formula & space group & method & result \\
\hline
LaMnHfO5 & Pbam & r2SCAN+U & mass per unit volume 7.09 g/cm^3; decomposition energy ΔE_d (compound minus competing phases) 64 meV atom⁻¹ \\
Al2GeSb2 & P63/mmc & r2SCAN+rVV10 & mass per unit volume 4.70 g/cm^3; decomposition energy ΔE_d (compound minus competing phases) 344 meV atom⁻¹; cohesion energy 3.27 eV per atom; total DOS at the Fermi energy 0.13 per eV per atom \\
Cs3CdO2(NO3) & P-1 & r2SCAN & mass per unit volume 4.53 g/cm^3; cohesion energy 3.33 eV per atom \\
HfTiSe3 & P21/m & r2SCAN+rVV10 & mass per unit volume 6.89 g/cm^3; cohesion energy 5.38 eV per atom; total DOS at the Fermi energy 0.267 per eV per atom \\
Fe5OsAl2 & P-4m2 & r2SCAN & mass per unit volume 8.73 g/cm^3; decomposition energy ΔE_d (compound minus competing phases) 68 meV atom⁻¹; cohesion energy 5.00 eV per atom; total DOS at the Fermi energy 0.49 per eV per atom \\
U4Co4AlGe & P-4 & r2SCAN & mass per unit volume 12.24 g/cm^3; decomposition energy ΔE_d (compound minus competing phases) 97 meV atom⁻¹; cohesion energy 5.01 eV per atom; total DOS at the Fermi energy 0.77 per eV per atom \\
MgAuInS2 & P4mm & r2SCAN+rVV10 & mass per unit volume 5.99 g/cm^3; decomposition energy ΔE_d (compound minus competing phases) 196 meV atom⁻¹; cohesion energy 3.67 eV per atom \\
YGe3N5 & P-6m2 & r2SCAN & mass per unit volume 5.79 g/cm^3; decomposition energy ΔE_d (compound minus competing phases) 252 meV atom⁻¹; cohesion energy 4.72 eV per atom \\